DFT results

Within PBEsol, CdMgSTe [R3m, no. 160] is found to have a harmonic mean of the directional hole effective masses of 0.253 m_e.
CuGaI₄ [I-4, no. 82] (+2.25% biaxial (001) strain at constant perpendicular cell length) was studied in LDA, where its harmonic mean of the directional hole effective masses equals 0.773 m_e.
Within mBJ, Al₃InN₄ [Cm, no. 8] (-0.75% [010] uniaxial strain) (remark: doubtful) is found to have a harmonic mean of the directional hole effective masses of 1.234 m_e.
As measured, CuBr (F-43m) has a hole mass of 1.4 m_e (weighted average), a C11 of 43.5 GPa and a C12 of 34.9 GPa. Within GFN1-xTB (tight binding), γ-CuBr [F-43m, no. 216] is found to have a harmonic mean of the directional hole effective masses of 2.054 m_e, a G_Hill of 11.73 GPa, a Hill Young's modulus EH of 32.68 GPa, a single-crystal elastic constant C11 of 60.11 GPa and a single-crystal elastic constant C12 of 46.53 GPa.
In₄Ga₃BN₈ [Pm, no. 6] was studied in PBE, where its harmonic mean of the directional hole effective masses equals 0.146 m_e.
WMoS₄ [R3m, no. 160] (+2% [11-20] uniaxial strain) was studied in GFN1-xTB (tight binding) (remark: doubtful: it relaxed to a cell whose proportions differ from the given one's by over 8%), where its harmonic mean of the directional hole effective masses equals 0.635 m_e, its strain-induced change in total energy equals 3.344 meV per atom and its axial stress under uniaxial loading (tensile positive) equals 3.075 GPa.
Within PBEsol, cubic K₂TeCl₆ (at 1 GPa) (remark: doubtful) is found to have a harmonic mean of the directional hole effective masses of 1.652 m_e.
Within PBEsol, Hf3SiO8 [Immm] (-1.5% biaxial strain in the (100) plane) is found to have a harmonic mean of the directional hole effective masses of 1.660 m_e, a strain-induced change in total energy of 6.979 meV per atom and a mean in-plane stress σ∥ (positive = tensile) of -6.455 GPa.
Hf₄CoIr₃Sb₄ [P-43m, no. 215] (-1.5% [111] uniaxial strain) was studied in r²SCAN, where its harmonic mean of the directional hole effective masses equals 0.322 m_e, its strain-induced change in total energy equals 3.134 meV per atom and its axial stress under uniaxial loading (tensile positive) equals -3.300 GPa.
Within PBE, In₄GaAl₂P₇ [R3m, no. 160] (uniaxial [0001] strain of -3%, laterally clamped) is found to have a harmonic mean of the directional hole effective masses of 0.251 m_e.
Within vdW-DF-cx, wurtzite BN (ε_biax = +0.8% in the (11-20) plane) is found to have a harmonic mean of the directional hole effective masses of 0.694 m_e, a strain-induced change in total energy of 2.490 meV per atom and a mean in-plane stress σ∥ (positive = tensile) of 8.201 GPa.
defect chalcopyrite CdGa2Se4 [I-4] was studied in r²SCAN, where its harmonic mean of the directional hole effective masses equals 0.390 m_e.
PbTiO₂S [P4/mmm, no. 123] was studied in r²SCAN, where its harmonic mean of the directional hole effective masses equals 0.151 m_e.
Within PBEsol+U, Ba₂SrZr₃O₉ [Pmm2, no. 25] (remark: doubtful) is found to have a harmonic mean of the directional hole effective masses of 1.346 m_e.
Within PBEsol, InGa₂AlO₆ [R3, no. 146] is found to have a harmonic mean of the directional hole effective masses of 1.636 m_e.
Zn2SiGeN4 [Pc] was studied in PBEsol, where its harmonic mean of the directional hole effective masses equals 1.060 m_e.
Pb₂BiNbO₆ [Amm2, no. 38] (-1% [001] uniaxial strain) was studied in PBE (remark: doubtful: the k-points may have missed a band edge, or a crossing of bands), where its harmonic mean of the directional hole effective masses equals 1.053 m_e.
SnTi₅N₈ [R-3m, no. 166] (keeping the SnGe₅N₈ lattice) was studied in PBE, where its harmonic mean of the directional hole effective masses equals 0.573 m_e.
Sc₂AlGaO₆ [Cm, no. 8] (+2.4% biaxial (010) strain at constant perpendicular cell length) was studied in optB88-vdW (remark: doubtful), where its harmonic mean of the directional hole effective masses equals 4.195 m_e.
Experimentally, unstrained TiO2 (anatase, I41/amd) has a hole mass of 0.8 m_e. TiO₂ [P6₂22, no. 180] (+2% biaxial (10-10) strain at constant perpendicular cell length) was studied in PBE (remark: doubtful), where its harmonic mean of the directional hole effective masses equals 1.745 m_e.
alpha-berlinite (AlPO₄) (at 5 GPa) was studied in PBE (remark: doubtful), where its harmonic mean of the directional hole effective masses equals 4.824 m_e.
GeSi₂N₄ [P2₁/m, no. 11] (ε_biax = -1% in the (001) plane) was studied in GFN1-xTB (tight binding), where its harmonic mean of the directional hole effective masses equals 2.132 m_e, its strain-induced change in total energy equals 2.239 meV per atom and its mean in-plane stress σ∥ (positive = tensile) equals -3.077 GPa.
PbCdSe2 [R3m] was studied in GLLB-SC, where its harmonic mean of the directional hole effective masses equals 0.869 m_e.
Within AM05, ScAlN₂ [R-3m, no. 166] (+3% [11-20] uniaxial strain) is found to have a harmonic mean of the directional hole effective masses of 0.472 m_e, a strain-induced change in total energy of 10.24 meV per atom and an axial stress under uniaxial loading (tensile positive) of 10.97 GPa.